Compound & Symmetry & Theory & E_f [eV/atom] \\
\hline
CeRuN₂H & P4/mmm, tetragonal & DFT (r2SCAN) & -0.69 \\